crystal; symmetry; system; method; remark; result
β-Si3N4; P63/m; O on N's site next to interstitial O, charge 0, spin 1/2, on the N site with 3 Si at a mean 1.73 Å, about Cs symmetry, nucleus: N with 3 Si at 1.77 Å, 2.22 Å from the atom with the most spin; PBEsol on HSE06 geometries; -; "isotropic ¹⁴N hyperfine coupling a 14.4 MHz; axial ¹⁴N hyperfine coupling b (A∥ = a + 2b) 16.0 MHz; quadrupole coupling eQVzz/h of ¹⁴N -0.31 MHz; net spin on the atom (in its Voronoi cell) 0.300 electrons"
GaN; -; point defect Sb_N, charge +1, spin 1/2, about C1 symmetry, nucleus: N with 4 Ga at 1.91 to 1.98 Å, 3.26 Å from the atom with the most spin; r²SCAN on HSE06 geometries; in a test radical the isotropic part was over 25% off the all-electron value; "isotropic ¹⁴N hyperfine coupling a 12.6 MHz; axial ¹⁴N hyperfine coupling b (A∥ = a + 2b) 4.66 MHz"
AlN; -; point defect H_i, charge 0, spin 1/2, about C3v symmetry, nucleus: N with 4 Al at 1.88 to 1.92 Å and 1 H at 2.11 Å, 2.11 Å from the atom with the most spin, mean of 3 alike; DD-PBE0 on HSE06 geometries; this charge is never the stable one; "isotropic ¹⁴N hyperfine coupling a 12.9 MHz; axial ¹⁴N hyperfine coupling b (A∥ = a + 2b) 3.56 MHz; quadrupole coupling eQVzz/h of ¹⁴N 0.20 MHz; net spin on the atom (in its Voronoi cell) 0.064 electrons"
BN; F-43m; interstitial N, charge 0, spin 1/2, about D2 symmetry, nucleus: N with 4 B at 1.53 to 1.58 Å, 2.24 Å from the atom with the most spin, mean of 4 alike; DD-PBE0 on HSE06 geometries; -; "isotropic ¹⁴N hyperfine coupling a 11.1 MHz; axial ¹⁴N hyperfine coupling b (A∥ = a + 2b) 2.22 MHz; quadrupole coupling eQVzz/h of ¹⁴N -0.62 MHz; net spin on the atom (in its Voronoi cell) 0.035 electrons"
Si2N2O; Cmc21; O on N's site next to interstitial H, charge +1, spin 1/2, about C1 symmetry, nucleus: N with 3 Si at 1.72 to 1.73 Å, 2.52 Å from the atom with the most spin; r²SCAN on HSE06 geometries; "this charge is never the stable one; in a test radical the isotropic part was over 25% off the all-electron value"; "isotropic ¹⁴N hyperfine coupling a 7.88 MHz; axial ¹⁴N hyperfine coupling b (A∥ = a + 2b) 2.43 MHz"